r2SCAN ΔSCF on r2SCAN+rVV10 geometries gives a surface Zn atom (bonded to 3 O, and to C of the adsorbate; 1.1 Å below the adsorbate-free surface's top heavy atom) beside reacted GaMe3 (split into C2H6Ga (on O) and CH3 (on Zn)) on (0001) face of wurtzite-structure ZnO after hydroxylation, carrying 5.6 OH bridges per nm² (surface coverage 0.92 nm⁻²) (remark: its lab check passed, but had no case like this; the slab has an unscreened polarization field; other products may be lower) a core-hole screening contribution to the Zn 2p3/2 BE shift relative to the substrate signal of -0.22 eV.